| crystal | symmetry | theory | volume [Å³ per atom] |
|---|---|---|---|
| La4RuSi5O18 | Pm | DFT (r2SCAN) | 14.4 |